Simulation summary

We ran r²SCAN with the RPA's correction on the point defect $\mathrm{V_{O}}^{0}$ in inverse spinel diiron nickel tetraoxide [Imma, #74] and found that its energy of a vacancy of the most electronegative element with the RPA's correction is 4.15 eV.